DFT results

## crystalline InGaZnO₄ (R3m) at a substitutional Ca doping level of 3.1×10²¹/cm³ (Zn-site fraction 25%), crystal with Ga and Zn in separate layers, periodic array of neutral dopants, at the undoped r2SCAN lattice, no spin-orbit coupling
LAK on r²SCAN geometries results
remark: not checked against measurements
doping-induced valence band edge shift (aligned at the host cores): -0.254 eV
VBM spectral weight: 78 %
Ca character of the VBM: 1.8 %
shift of the conduction band minimum on doping, referenced to the host atomic cores: 0.150 eV
CBM spectral weight: 93 %
Ca character at the bottom of the conduction band: 0.9 %